Simulation summary

GGA-PBEsol predicts that face-centered cubic titanium (1 1 0) (5.7 Å film) has a near-Fermi-level density of states (DOS, window half-width ≈ 0.2 eV) of 1.808 states/eV per atom.

LDA gives the (010) surface of Al2In2BP5 in Cm (5.8 Å film) an ionization potential of 5.48 eV.